DFT results

crystal, space group, case, theory, D(E) averaged from about 0.2 eV below to about 0.2 eV above E_F [states/eV per atom]
InAuCuSb, "P3m1, no. 156", "(11-20) facet, 8.6 Å thin film", DFT-LDA, 0.546